* K2Mg(H2P2O7)2·2H2O (space group P-1, no. 2): r²SCAN incompressibility 24 GPa
* InBi3Se6 (space group Cmc21, no. 36): r²SCAN+rVV10 incompressibility 48 GPa